Calculated properties

* CdTe, nearest-neighbor V_Cd–V_Te pair, defect charge of +2: r2SCAN meta-GGA avg. Bader charge (2 Te sites, 3.1 Å from defect center) -0.29 e, Bader effective charge of an individual Te atom at a distance of 3.3 Å from the defect center -0.53 e, avg. Bader charge (3 Cd sites, 4.2 Å from defect center) 0.58 e, avg. Bader charge (4 Cd sites, 4.8 Å from defect center) 0.58 e, avg. Bader charge (3 Te sites, 4.9 Å from defect center) -0.58 e, avg. Bader charge (2 Cd sites, 5.3 Å from defect center) 0.57 e